First-principles data

- V_O defect in amorphous InGaZnO$_4$ generated with a cooling rate of 3 K/ps, model 6 (168 atoms/cell), Fermi level at E$_C$, reservoir ½O$_2$: HSE06 (relaxed in HSE06) (remark: a learned potential made the glass; not checked against measurements) lowest defect formation energy over all sites, charge state +2 2.20 eV, lowest defect formation energy over all sites, charge state 0 2.70 eV